Computed values

Q: What does r2SCAN0 give for Li₂BeCl₄ (space group Fd-3m, #227)?
A: The theoretical smallest direct band-gap energy E_g,dir is 8.31 eV, the mass density is 2.24 g/cm^3 and the decomposition energy (negative if stable) is 45 meV per atom.

Q: What does vdW-DF-cx give for GaSe (space group I-4)?
A: The mass density is 5.45 g/cm^3 and the decomposition energy (negative if stable) is 129 meV per atom.
In experiments on GaSe (phase not stated), the density is 5 g/cm³.